Calculated properties

BeO(10-10)/LaNbO4(110) interface | r2SCAN+rVV10 | work of interfacial separation: 0.977 J m⁻² | shortest nearest-neighbour distance across the interface: 1.62 Å | dipole potential step across the interface: 1.78 eV
Cu3Sn(001)/ZnSe(100) interface | r2SCAN+rVV10 with HSE06 band edges (remark: this method failed a lab check: a barrier's change between two metals on one substrate) | φ_Bn: 1.30 eV | φ_Bp: 1.04 eV
Fd-3m MgAl2O4(100) on P-4m2 AlInAs2(112) [zincblende (110)], fit 4 | r2SCAN+rVV10 with HSE06 band edges | E_v(MgAl2O4) - E_v(AlInAs2): -4.58 eV | E_c(MgAl2O4) - E_c(AlInAs2): 1.29 eV
Tl7Ca2Cd12Te9F17 (P-4m2) | HSE06 | theoretical E_g^dir: 1.90 eV | theoretical fundamental gap including spin–orbit effects: 1.61 eV
Y2InGe2 (yttrium indium germanide) (P4/mbm), (110) slab | r2SCAN | surface energy γ: 0.9 J m⁻²
NaCl(100)/BaAgSb(11-20) interface | r2SCAN+rVV10 | work of interfacial separation: 0.389 J m⁻² | shortest nearest-neighbour distance across the interface: 2.84 Å | dipole potential step across the interface: -0.751 eV
GaAs0.5625Sb0.4375/GaAs on GaAs(001) | HSE06 with spin–orbit coupling | E_c(GaAs) - E_c(GaAs0.5625Sb0.4375): -0.151 eV | E_v(GaAs0.5625Sb0.4375) - E_v(GaAs): 0.590 eV | theoretical band gap E_g of GaAs0.5625Sb0.4375: 0.866 eV | theoretical band gap E_g of GaAs: 1.30 eV
2L-HfNBr | r2SCAN+rVV10 (remark: this method failed a lab check: normal stiffness) | normal stiffness: 52.1 GPa/nm